ordered Si2Se0.5S0.5 (space group #2) was studied in r2SCANh (remark: doubtful: it includes the strain energy of another functional's geometry), where its ΔE_mix vs. Cmcm Si2Se and Cmcm Si2S equals -2.135 meV atom⁻¹.